KOsF₆ [R3̄], (112̄0) surface plane, t_film = 7.5 Å
functional: DFT-PBEsol
magnetic moment: 0.38 Bohr magnetons per atom

KNaEuNbO₅ [P4/nmm], (100) surface plane, t_film = 11.3 Å
functional: HSEsol
magnetic moment: 0.67 Bohr magnetons per atom

BaSrCrNbO6 [F-43m]
functional: r²SCAN-L
remark: not the ground state
magnetic moment: 0.30 Bohr magnetons per atom

PdNi [P3m1], (11-20) surface, 6.6 Å film
functional: DFT-HSE06
remark: doubtful: the run may have ended in a false, metastable or unconverged electronic or spin state
magnetic moment: 0.61 Bohr magnetons per atom

NaLiMnI4 [I-4]
functional: DFT-r2SCAN
magnetic moment: 0.71 Bohr magnetons per atom

VSb₃Se₈ [R3̄m], freestanding sheet, 2-layer stack
functional: DFT-r2SCAN
magnetic moment: 0.16 Bohr magnetons per atom

Cs₂NaTiBr₆ [Fm3̄m], (110) surface plane, t_film = 7.7 Å
functional: DFT-r2SCAN
magnetic moment: 0.10 Bohr magnetons per atom

GdCoSi₃ [I4mm]
functional: PBEsol+SOC
magnetic moment: 1.36 Bohr magnetons per atom